| compound | case | functional | remark | result |
|---|---|---|---|---|
| gaseous Mo(CO)2(PH3) | name: dicarbonyl(phosphine)molybdenum | B2GP-PLYP-D3(BJ)//ωB97X-D3(BJ) | not checked against measurements; a ground state's spin is unsure | adiabatic ionization energy 7.30 eV |
| gaseous Pt(CO)(PF3) | name: carbonyl(trifluorophosphine)platinum | ωB97M-V//ωB97X-D3(BJ) | not checked against measurements | adiabatic ionization energy 8.44 eV |
| gaseous AlF3(CO) | name: carbonyltrifluoroaluminium | r2SCAN-D4//ωB97X-D3(BJ) | not checked against measurements; DFT may falsely share the charge between the ion's pieces | adiabatic ionization energy (the cation is in loosely held pieces) 12.49 eV |
| gaseous AlCl2(NMe2) | name: dichloro(dimethylamido)aluminium | ωB97M-V//ωB97X-D3(BJ) | not checked against measurements | adiabatic ionization energy 8.41 eV; adiabatic electron affinity 0.59 eV; anion vertical detachment energy 1.68 eV |
| gaseous BHMe2 | name: dimethylborane | r2SCAN-D4//ωB97X-D3(BJ) | - | adiabatic ionization energy 9.90 eV |
| gaseous Mn2(CO)10 | name: dimanganese decacarbonyl | ωB97M-V//ωB97X-D3(BJ) | not checked against measurements; far from the other functionals; the double hybrid and the other functionals disagree | adiabatic ionization energy (the cation is rearranged) 7.48 eV |
| gaseous Zn(OSiH3) | name: (siloxo)zinc | CCSD(T)//ωB97X-D3(BJ) | not checked against measurements; the ion is at best metastable | adiabatic ionization energy 8.69 eV |
| gaseous AlF2(NHMe2) | name: (dimethylamine)difluoroaluminium | ωB97M-V//ωB97X-D3(BJ) | not checked against measurements | adiabatic ionization energy 5.86 eV |